DFT results

gaseous ZnH(SH), name: hydrido(sulfanyl)zinc by binary-encounter-Bethe (BEB) theory on Hartree-Fock orbitals with an ωB97M-V threshold (remark: not checked against measurements) => peak total electron-impact ionization cross section 7.34 Å², electron energy at the peak of the ionization cross section 66 eV
gaseous (CF3)2C=CH2, name: hexafluoroisobutene by binary-encounter-Bethe (BEB) theory on Hartree-Fock orbitals with an ωB97M-V threshold => peak total electron-impact ionization cross section 11.6 Å²
gaseous MoO(OH), name: hydroxooxomolybdenum by binary-encounter-Bethe (BEB) theory on Hartree-Fock orbitals with an ωB97M-V threshold (remark: not checked against measurements; Hartree-Fock's electronic state may differ from DFT's) => peak total electron-impact ionization cross section 7.59 Å², electron energy at the peak of the ionization cross section 87 eV
gaseous MoH(CO)4, name: tetracarbonylhydridomolybdenum by binary-encounter-Bethe (BEB) theory on Hartree-Fock orbitals with an ωB97M-V threshold (remark: not checked against measurements; its ionization threshold is unsure; Hartree-Fock's electronic state may differ from DFT's) => peak total electron-impact ionization cross section 15.8 Å², electron energy at the peak of the ionization cross section 88 eV
gaseous TeMeCl, name: chloro(methyl)tellurium by binary-encounter-Bethe (BEB) theory on Hartree-Fock orbitals with an ωB97M-V threshold (remark: not checked against measurements) => peak total electron-impact ionization cross section 11.3 Å², electron energy at the peak of the ionization cross section 62 eV
gaseous GeMe3(SiCl3), name: trimethyl(trichlorosilyl)germane by binary-encounter-Bethe (BEB) theory on Hartree-Fock orbitals with an ωB97M-V threshold (remark: not checked against measurements) => peak total electron-impact ionization cross section 23.4 Å², electron energy at the peak of the ionization cross section 70 eV
gaseous Ru(O2CH)3, name: tris(formato)ruthenium by binary-encounter-Bethe (BEB) theory on Hartree-Fock orbitals with an ωB97M-V threshold (remark: not checked against measurements; its ionization threshold is unsure; Hartree-Fock's electronic state may differ from DFT's) => peak total electron-impact ionization cross section 17.0 Å², electron energy at the peak of the ionization cross section 99 eV
gaseous Nb(O)H3, name: trihydridooxoniobium by binary-encounter-Bethe (BEB) theory on Hartree-Fock orbitals with an ωB97M-V threshold (remark: not checked against measurements; Hartree-Fock's electronic state may differ from DFT's) => peak total electron-impact ionization cross section 6.98 Å², electron energy at the peak of the ionization cross section 76 eV
gaseous SiCpCl2, name: dichloro(cyclopentadienyl)silicon by binary-encounter-Bethe (BEB) theory on Hartree-Fock orbitals with an ωB97M-V threshold (remark: not checked against measurements) => peak total electron-impact ionization cross section 19.5 Å², electron energy at the peak of the ionization cross section 71 eV
gaseous SiH(NMe2), name: (dimethylamido)hydridosilicon by binary-encounter-Bethe (BEB) theory on Hartree-Fock orbitals with an ωB97M-V threshold (remark: not checked against measurements) => peak total electron-impact ionization cross section 11.6 Å², electron energy at the peak of the ionization cross section 68 eV
gaseous W(NtBu)2(NMe2), name: bis(tert-butylimido)(dimethylamido)tungsten by binary-encounter-Bethe (BEB) theory on Hartree-Fock orbitals with an ωB97M-V threshold (remark: not checked against measurements; Hartree-Fock's electronic state may differ from DFT's) => peak total electron-impact ionization cross section 37.0 Å², electron energy at the peak of the ionization cross section 76 eV
gaseous (CF3CO)2O, name: trifluoroacetic anhydride by binary-encounter-Bethe (BEB) theory on Hartree-Fock orbitals with an ωB97M-V threshold => peak total electron-impact ionization cross section 13.8 Å²
gaseous TaBr5, name: tantalum pentabromide by binary-encounter-Bethe (BEB) theory on Hartree-Fock orbitals with an ωB97M-V threshold (remark: not checked against measurements; Hartree-Fock's electronic state may differ from DFT's) => peak total electron-impact ionization cross section 22.7 Å², electron energy at the peak of the ionization cross section 64 eV
gaseous SnCpCl3, name: trichloro(cyclopentadienyl)tin by binary-encounter-Bethe (BEB) theory on Hartree-Fock orbitals with an ωB97M-V threshold (remark: not checked against measurements) => peak total electron-impact ionization cross section 22.4 Å², electron energy at the peak of the ionization cross section 72 eV
gaseous RuH2(PF3)4, name: dihydridotetrakis(trifluorophosphine)ruthenium by binary-encounter-Bethe (BEB) theory on Hartree-Fock orbitals with an ωB97M-V threshold (remark: not checked against measurements; Hartree-Fock's electronic state may differ from DFT's) => peak total electron-impact ionization cross section 24.3 Å², electron energy at the peak of the ionization cross section 110 eV
gaseous ZnCl2(thf), name: dichloro(tetrahydrofuran)zinc by binary-encounter-Bethe (BEB) theory on Hartree-Fock orbitals with an ωB97M-V threshold (remark: not checked against measurements) => peak total electron-impact ionization cross section 19.4 Å², electron energy at the peak of the ionization cross section 79 eV
gaseous In(CH2tBu)Cl2, name: dichloro(neopentyl)indium by binary-encounter-Bethe (BEB) theory on Hartree-Fock orbitals with an ωB97M-V threshold (remark: not checked against measurements) => peak total electron-impact ionization cross section 22.3 Å², electron energy at the peak of the ionization cross section 76 eV
gaseous SiClBr2, name: dibromochlorosilyl radical by binary-encounter-Bethe (BEB) theory on Hartree-Fock orbitals with an ωB97M-V threshold (remark: not checked against measurements) => peak total electron-impact ionization cross section 13.5 Å², electron energy at the peak of the ionization cross section 64 eV
gaseous W(CO)3, name: tricarbonyltungsten by binary-encounter-Bethe (BEB) theory on Hartree-Fock orbitals with an ωB97M-V threshold (remark: not checked against measurements; Hartree-Fock's electronic state may differ from DFT's) => peak total electron-impact ionization cross section 14.4 Å², electron energy at the peak of the ionization cross section 80 eV
gaseous CHBrI, name: bromoiodomethyl radical by binary-encounter-Bethe (BEB) theory on Hartree-Fock orbitals with an ωB97M-V threshold (remark: not checked against measurements) => peak total electron-impact ionization cross section 11.3 Å², electron energy at the peak of the ionization cross section 60 eV
gaseous Rh(hfac)(CO)2, name: dicarbonyl(hexafluoroacetylacetonato)rhodium by binary-encounter-Bethe (BEB) theory on Hartree-Fock orbitals with an ωB97M-V threshold (remark: not checked against measurements; Hartree-Fock's electronic state may differ from DFT's) => peak total electron-impact ionization cross section 24.3 Å², electron energy at the peak of the ionization cross section 107 eV
gaseous SnClBr2, name: dibromochlorotin by binary-encounter-Bethe (BEB) theory on Hartree-Fock orbitals with an ωB97M-V threshold (remark: not checked against measurements) => peak total electron-impact ionization cross section 14.2 Å², electron energy at the peak of the ionization cross section 62 eV
gaseous RuF(CO)4, name: tetracarbonylfluororuthenium by binary-encounter-Bethe (BEB) theory on Hartree-Fock orbitals with an ωB97M-V threshold (remark: not checked against measurements; Hartree-Fock's electronic state may differ from DFT's) => peak total electron-impact ionization cross section 15.1 Å², electron energy at the peak of the ionization cross section 101 eV
gaseous HfCp2F, name: bis(cyclopentadienyl)fluorohafnium by binary-encounter-Bethe (BEB) theory on Hartree-Fock orbitals with an ωB97M-V threshold (remark: not checked against measurements; Hartree-Fock's electronic state may differ from DFT's) => peak total electron-impact ionization cross section 26.3 Å², electron energy at the peak of the ionization cross section 75 eV
gaseous WI2, name: tungsten diiodide by binary-encounter-Bethe (BEB) theory on Hartree-Fock orbitals with an ωB97M-V threshold (remark: not checked against measurements; Hartree-Fock's electronic state may differ from DFT's) => peak total electron-impact ionization cross section 15.5 Å², electron energy at the peak of the ionization cross section 56 eV
gaseous Mo(NtBu)Br, name: bromo(tert-butylimido)molybdenum by binary-encounter-Bethe (BEB) theory on Hartree-Fock orbitals with an ωB97M-V threshold (remark: not checked against measurements; Hartree-Fock's electronic state may differ from DFT's) => peak total electron-impact ionization cross section 20.6 Å², electron energy at the peak of the ionization cross section 72 eV
gaseous Mo(O)H, name: hydridooxomolybdenum by binary-encounter-Bethe (BEB) theory on Hartree-Fock orbitals with an ωB97M-V threshold (remark: not checked against measurements; Hartree-Fock's electronic state may differ from DFT's) => peak total electron-impact ionization cross section 6.56 Å², electron energy at the peak of the ionization cross section 76 eV
gaseous BH2(tBu), name: (tert-butyl)borane by binary-encounter-Bethe (BEB) theory on Hartree-Fock orbitals with an ωB97M-V threshold (remark: not checked against measurements) => peak total electron-impact ionization cross section 13.3 Å², electron energy at the peak of the ionization cross section 74 eV
gaseous NbBr5, name: niobium pentabromide by binary-encounter-Bethe (BEB) theory on Hartree-Fock orbitals with an ωB97M-V threshold (remark: not checked against measurements; Hartree-Fock's electronic state may differ from DFT's) => peak total electron-impact ionization cross section 22.8 Å², electron energy at the peak of the ionization cross section 64 eV
gaseous NbO2Br, name: bromodioxoniobium by binary-encounter-Bethe (BEB) theory on Hartree-Fock orbitals with an ωB97M-V threshold (remark: not checked against measurements; Hartree-Fock's electronic state may differ from DFT's) => peak total electron-impact ionization cross section 10.1 Å², electron energy at the peak of the ionization cross section 80 eV
gaseous GeCpMe3, name: (cyclopentadienyl)trimethylgermane by binary-encounter-Bethe (BEB) theory on Hartree-Fock orbitals with an ωB97M-V threshold (remark: not checked against measurements) => peak total electron-impact ionization cross section 23.2 Å², electron energy at the peak of the ionization cross section 72 eV
gaseous TeF6, name: tellurium hexafluoride by binary-encounter-Bethe (BEB) theory on Hartree-Fock orbitals with an ωB97M-V threshold (remark: not checked against measurements; its ionization threshold is unsure) => peak total electron-impact ionization cross section 8.42 Å², electron energy at the peak of the ionization cross section 126 eV